Crystal  Case  Theory  Remark  Result
hydroxylated monoclinic HfO2(-111), with 2.3 terminal OH and 2.3 bridging OH per nm²  surface O atom (bonded to 3 Hf, and to W of the adsorbate; 1.2 Å below the adsorbate-free surface's top heavy atom) beside reacted W(NtBu)2(NMe2)2 (turned into C12H31N4OW (with OH from the slab, on Hf and O)), coverage 0.57 per nm²  PBEsol ΔSCF on r²SCAN+rVV10 geometries  its lab check passed, but had no case like this; other products may be lower  O 1s BE (vs. E_vac of the adsorbate-free surface, one-point calibration to experiment) 535.30 eV; O 1s core-level shift with respect to the substrate line -0.05 eV
OH-terminated amorphous SiO2 (4.1 OH nm⁻²)  surface O atom (bonded to Si, and to Si of the adsorbate; 0.3 Å below the adsorbate-free surface's top heavy atom; one of 2 alike) beside the adsorbed product of the step O-H* + O-SiH2Me* → (O)2SiHMe* + H2 (earlier: SiH3Me binds at O-H and loses H as H2), surface coverage 0.69 nm⁻²  r²SCAN ΔSCF on r²SCAN+rVV10 geometries  its lab check passed, but had no case like this; one small patch, and a learned potential made the glass; the surface is metastable, as it has a lower form; the product may have lower forms  O 1s BE (vs. E_vac of the adsorbate-free surface, one-point calibration to experiment) 538.19 eV; O 1s core-level shift with respect to the substrate line -0.02 eV; initial-state O 1s chemical shift referenced to the substrate signal -0.14 eV; final-state contribution to the O 1s core-level shift relative to the substrate peak 0.12 eV